Simulation summary

With r2SCAN, we obtain for Hf3Zr3MnTe2 (No. 189) a calculated band gap Eg of 0.00 eV.
Calculations on Na3Cr2PaS6 (No. 12) with r2SCAN yield a calculated band gap Eg of 0.00 eV.